First-principles data

Compound & Space group & System & Method & Remark & Result \\
\hline
Fe2PtAlC & P4/mmm & - & LDA & doubtful & bulk modulus 245 GPa \\
Hf$_3$Zr$_3$RuBi$_2$ & P-62m & - & SevenNet-l3i5 (machine-learned potential) & - & lowest zone-centre optic mode frequency (negative when imaginary) 34.54 cm^-1 \\
NbHf2Te3SSe2 & Cm & - & r2SCAN+D3(BJ) & - & formation enthalpy -1.09 eV/atom \\
CsInMo$_2$O$_8$ & P-3m1 & -2.4% [11-20] uniaxial strain & HSE06 & - & unit-cell parameter a 5.885 Å; unit cell dimension c 8.380 Å; ρ$_{calc}$ 3.816 g cm⁻³; mean nearest-neighbour (NN) spacing 1.904 Å; shortest center-to-vertex distance in the Cs coordination polyhedron 3.283 Å; maximum first-shell bond length around cesium 3.507 Å \\